| Formula | Symmetry | System | Functional | Remark | Result |
|---|---|---|---|---|---|
| AuAl2 | Fm-3m | Be migration by the vacancy mechanism, on Al's site, paired with a vacancy of Al | optB86b-vdW on r²SCAN geometries | not checked against measurements; activation energies built on it missed their lab check | 3D migration barrier 1.14 eV; E_saddle,max (solute hops) − E_min (solute–vacancy pair) 1.14 eV |
| Al3Ni2 | P-3m1 | palladium diffusion by exchange with a vacancy, Ni-site substitutional–vacancy pair, vacancy also on the Ni site | optB86b-vdW on r²SCAN geometries | not checked against measurements; the whole cell distorts, so it may depend on the cell's size; activation energies built on it missed their lab check | activation energy for migration within the (001) plane 2.41 eV; upper bound on the 3D migration barrier 2.51 eV; E_saddle,max (solute hops) − E_min (solute–vacancy pair) 2.41 eV |
| diffusion of the pair of substitutional S and a vacancy on Ni sites along the (110) twin boundary in MnP-type NiSi | - | - | PBEsol | not checked against measurements | barrier height for diffusive migration along [001] 2.15 eV; barrier height for diffusive migration along [1-10] 2.15 eV; excess migration barrier over bulk for the easiest direction 0.17 eV; migration barrier in the easiest direction minus the bulk's, plus the segregation energy -0.67 eV |
| diffusion of the pair of substitutional As and a vacancy on Si sites along the Σ9 (221)[1-10] symmetric tilt grain boundary in diamond-cubic Si | - | charge state 0 | r²SCAN | not checked against measurements; the saddle's electronic state is unsure | barrier height for diffusive migration along [1-10] 1.43 eV; excess migration barrier over bulk for the easiest direction 0.29 eV; migration barrier in the easiest direction minus the bulk's, plus the segregation energy -0.23 eV |
| cubic O3Sc2 | - | S_i migration, path: the lowest for long-range travel, charge +2 | PBEsol | not checked against measurements | E_m 1.00 eV |
| AlOs | Pm-3m | rhodium diffusion by exchange with a vacancy, Al-site substitutional–vacancy pair, vacancy also on the Al site | r²SCAN | not checked against measurements; a lower, disordered structure isn't counted; an upper bound; activation energies built on it missed their lab check | 3D migration barrier 4.67 eV; E_saddle,max (solute hops) − E_min (solute–vacancy pair) 2.12 eV |
| diffusion of the pair of substitutional Al and a vacancy on Ta sites along the (10-13) twin boundary in WC-type TaN | - | - | PBEsol | not checked against measurements | barrier height for diffusive migration along [1-210] 2.51 eV; barrier height for diffusive migration along [30-3-2] 5.34 eV |